| Formula | Method | Remark | Surface reaction energy ΔE, each adsorbate in its own cell [eV] |
|---|---|---|---|
| CCCHCCHCC* dissociation into CCHCCHCC* and C* on Ru(10-15) | r²SCAN+rVV10//rev-vdW-DF2 | not checked against measurements | -0.29 |